DFT results

Task: estimate the DFT (PBEsol) result for a neutral Cl interstitial in RbLi2YCl6 (R-3) (40-atom cell).
Answer: largest shift of a host atom 0.445 Å

Task: estimate the HSE12 result for an atomically thin sheet of Ge₈Se₃STe₄ (remark: doubtful).
Answer: ionization potential 4.4 eV

Q: What does DFT (LDA) give for neutral antisite N on the C sublattice (N_C) in PbC₂N₂S₂ (C2/c) (28-atom supercell, elemental reference states) (remark: doubtful: it includes the strain energy of another functional's geometry)?
A: The defect formation energy is 1.2 eV.

Task: estimate the PET-OMat-S (machine-learned potential) result for MgGaAlSe₂STe (P1).
Answer: volume 27 Å³ per atom

Task: estimate the hybrid DFT (HSE06) result for a neutral native Sc interstitial (Scᵢ) in Sc₇P₃ (P6₃mc) (40-atom simulation cell, Sc-rich chemical potentials) (remark: doubtful: it includes the strain energy of another functional's geometry).
Answer: defect formation energy 4.0 eV

Task: estimate the r²SCAN+D3(BJ)-ATM result for In8Te2Se3S3 (Cm).
Answer: energy of formation -0.6 eV per atom

Q: What does DFT (PBEsol) give for a Ru substitutional on Fe (Ru_Fe) in Fe₂CoNi₄ (I4/mmm) (doped with 10% ruthenium)?
A: The lattice constant a is 2.465 Å, the lattice constant c is 24.48 Å, the mean distance from the doped site to its 12 nearest neighbours is 2.489 Å and the change in volume per atom is 0.383 %.

Task: estimate the DFT (r2SCAN) result for a Si substitutional on Ti (Si_Ti) in δ′-dititanium nitride (site fraction 1/20).
Answer: density of states within about 0.4 eV of the Fermi level 0.470 states/eV per atom